Simulation summary

Crystal	Case	Method	Remark	Total ionisation cross section σ_ion for 50 eV electrons [Å²]	Total ionisation cross section σ_ion for 70 eV electrons [Å²]	Total ionisation cross section σ_ion for 100 eV electrons [Å²]	Total ionisation cross section σ_ion for 200 eV electrons [Å²]	Total ionisation cross section σ_ion for 500 eV electrons [Å²]	Total ionisation cross section σ_ion for 1000 eV electrons [Å²]
gaseous Cr(PF3)3	name: tris(trifluorophosphine)chromium	binary-encounter-Bethe (BEB) theory on G0W0 levels//ωB97X-D3(BJ)	not checked against measurements; a ground state's spin is unsure	18.6	21.5	22.6	20.4	13.3	8.43
gaseous Mo(NtBu)	name: (tert-butylimido)molybdenum	binary-encounter-Bethe (BEB) theory on G0W0 levels//ωB97X-D3(BJ)	not checked against measurements; a ground state's spin is unsure	20.6	21.1	20.2	15.7	9.07	5.47
gaseous MnI(CO)2	name: dicarbonyliodomanganese	binary-encounter-Bethe (BEB) theory on G0W0 levels//ωB97X-D3(BJ)	not checked against measurements	14.5	15.3	15.0	12.2	7.47	4.61
gaseous NbO(OMe)2	name: dimethoxooxoniobium	binary-encounter-Bethe (BEB) theory on G0W0 levels//ωB97X-D3(BJ)	not checked against measurements	14.9	16.1	16.1	13.2	8.02	4.92
gaseous Ru(dmbd)(CO)	name: carbonyl(2,3-dimethylbutadiene)ruthenium	binary-encounter-Bethe (BEB) theory on G0W0 levels//ωB97X-D3(BJ)	not checked against measurements	26.0	27.3	26.5	21.1	12.4	7.56
gaseous Zn(iPr)	name: isopropylzinc	binary-encounter-Bethe (BEB) theory on G0W0 levels//ωB97X-D3(BJ)	not checked against measurements	11.9	12.5	12.2	10.0	6.20	3.90
gaseous Al(iPr)	name: isopropylaluminium	binary-encounter-Bethe (BEB) theory on G0W0 levels//ωB97X-D3(BJ)	not checked against measurements	13.0	13.1	12.3	9.27	5.23	3.12
gaseous GeHMe2	name: hydridodimethylgermanium	binary-encounter-Bethe (BEB) theory on G0W0 levels//ωB97X-D3(BJ)	not checked against measurements	10.7	10.9	10.2	7.73	4.36	2.60
gaseous Rh(NH2)	name: amidorhodium	binary-encounter-Bethe (BEB) theory on G0W0 levels//ωB97X-D3(BJ)	not checked against measurements	11.2	11.5	11.1	8.94	5.34	3.26
gaseous TaH2F	name: fluorodihydridotantalum	binary-encounter-Bethe (BEB) theory on G0W0 levels//ωB97X-D3(BJ)	not checked against measurements	7.34	7.61	7.36	5.90	3.53	2.16